formula	space group	theory	remark	total magnetic moment per atom [Bohr magnetons per atom]
ordered V3Ge0.5Si0.5	Pm-3	r²SCAN	the magnetic order is undecided	0.17
MnS	P63/mmc	r²SCAN	-	0.00